DFT results

With DFT (r2SCAN), we obtain for Ta3Sc2Zn intermetallic (P4/mmm, tetragonal) a lowest q = 0 optical phonon frequency ν_opt (minus sign if imaginary) of 53.71 cm⁻¹.

Calculations on KRuO3 (P4/mmm) with hybrid DFT (HSE06) yield an atomic volume of 11.4 Å^3/atom.

Calculations on AgPdSn intermetallic (R-3m, rhombohedral) with DFT (r2SCAN) yield an atomic volume of 20.4 Å^3/atom.

Calculations on Ti2GaN (P63/mmc) (on the lattice of Ti2AlN) with DFT (r2SCAN) yield a resistivity ρ at 300 K of 22.4 μΩ cm.

Calculations on In2GaP3 (P3m1) with DFT (PBEsol) yield an E_f of -0.24 eV per atom.

With SevenNet-l3i5 (machine-learned potential), we obtain for Na2HfO3 (sodium hafnium oxide) (C2/c, monoclinic) an E_f of -2.59 eV per atom.

Calculations on BaSrPb2O6 (Imm2) with hybrid DFT (HSE06) yield a computed band-gap energy of 0.87 eV.

With hybrid DFT (HSE06), we obtain for VMoIrRh intermetallic (Pmmm, orthorhombic) (remark: without LO-TO splitting) a highest-frequency Γ mode without LO–TO splitting of 237 cm⁻¹.

Calculations on Ti2TaMo2 intermetallic (R-3m, rhombohedral) with EAM (force field) (remark: without LO-TO splitting) yield a highest-frequency Γ mode without LO–TO splitting of 279 cm⁻¹.

With rVV10, we obtain for NaGaP2Se3S3 (P1, triclinic) a me* of 0.32 mₑ.

With DFT (PBEsol), we obtain for ReFePd intermetallic (P3m1, trigonal) (in the unit cell of ReFeNi) a lowest q = 0 optical phonon frequency ν_opt (minus sign if imaginary) of 102.6 cm⁻¹.

With LAK, we obtain for GaAl4As4Sb (I-4m2, tetragonal) an E_f of -0.47 eV per atom.

With WC, we obtain for MgPd2Al intermetallic (Fm-3m, cubic) a density of states within about 0.2 eV of the Fermi energy of 0.369 states/eV per atom.

Calculations on SrSc2O4 (strontium scandium oxide) (Ama2, orthorhombic) with hybrid DFT (HSE06) yield a computed minimum direct energy gap of 5.031 eV.

With PBEsol on HSE06 bands+SOC, we obtain for ordered MgSe0.5Te0.5 (P4/mmm, tetragonal) (remark: doubtful) an isotropically averaged electron mobility μe at room temperature of 109.6 cm²/Vs, a basal-plane electron mobility at room temperature of 107.7 cm²/Vs and an electron mobility along the c axis at room temperature of 113.5 cm²/Vs.

Calculations on BaRhAl2 (R-3m) with PET-OMat-S (machine-learned potential) yield a c44 of 15.54 GPa, a Poisson's ratio from the Hill-averaged bulk and shear moduli of 0.294, a longitudinal sound speed in the polycrystalline material of 4.419 km s⁻¹, a polycrystalline transverse sound velocity of 2.388 km s⁻¹ and a θD from elastic constants of 272.1 K.

With DFT (PBEsol), we obtain for Rh2PdSb (rhodium palladium antimonide) (I4/mmm, tetragonal) a lowest q = 0 optical phonon frequency ν_opt (minus sign if imaginary) of 129.5 cm⁻¹.

With hybrid DFT (HSE06), we obtain for Ca2ZrTiO6 (calcium zirconium titanium oxide) (C2/m, monoclinic) a computed minimum direct energy gap of 4.425 eV.

With PET-OMat-S (machine-learned potential), we obtain for LuTaSe4 (lutetium tantalum selenide) (C2/c, monoclinic) a G_VRH of 25.66 GPa, a Young's modulus E in the Hill approximation of 67.23 GPa, a highest Γ-point phonon frequency of the simulation cell of 255.6 cm⁻¹, a Poisson's ratio from the Hill-averaged bulk and shear moduli of 0.310, a longitudinal sound speed in the polycrystalline material of 3.506 km s⁻¹ and a polycrystalline transverse sound velocity of 1.839 km s⁻¹.

With SevenNet-0 (machine-learned potential), we obtain for Mg2ZrRh4Ge (magnesium zirconium rhodium germanide) (P4/mmm, tetragonal) a c44 of 49.56 GPa, a Poisson's ratio from the Hill-averaged bulk and shear moduli of 0.380, a longitudinal sound speed in the polycrystalline material of 5.076 km s⁻¹, a polycrystalline transverse sound velocity of 2.235 km s⁻¹ and a θD from elastic constants of 301.1 K.

With DFT (PBEsol), we obtain for Cs2AgSb (cesium silver antimonide) (Cmcm, orthorhombic) a polycrystalline transverse sound velocity of 1.067 km s⁻¹ and a θD from elastic constants of 104.0 K.

Calculations on Si2CN4 (Aea2) (+1.2% uniaxial strain along [100]) with DFT (PBEsol) (remark: without LO-TO splitting) yield a highest-frequency Γ mode without LO–TO splitting of 2307 cm⁻¹.

Calculations on COS (R3m, rhombohedral) with HSE06+D3 yield an atomic volume of 22.9 Å^3/atom.

Calculations on ZrTiSe2Te2 (P3m1) (+1% uniaxial strain along [11-20], other dimensions held) with DFT (LDA) yield a density of states within about 0.2 eV of the Fermi energy of 0.349 states/eV per atom.